According to r2SCAN meta-GGA, titanium nitride (TiN) (space group Fm3̄m, cubic) (pure shear stress on the (111) plane in the [11̄0] direction) has a ρv² of the slowest elastic wave under 14% shear strain of 112.6 GPa and a ρv² of the slowest elastic wave under 17.5% shear strain of 84.2 GPa. According to r2SCAN meta-GGA, silicon carbide (SiC) (space group F4̄3m, cubic) (under [110] uniaxial compressive stress) (remark: past the first instability in r2SCAN) has a stiffness of the softest long-wavelength acoustic mode at 14% compressive strain of -4.0 GPa, a stiffness of the softest long-wavelength acoustic mode at 16% compressive strain of -33.0 GPa, a stiffness of the softest long-wavelength acoustic mode at 18% compressive strain of -54.9 GPa and a stiffness of the softest long-wavelength acoustic mode at 20% compressive strain of -65.1 GPa.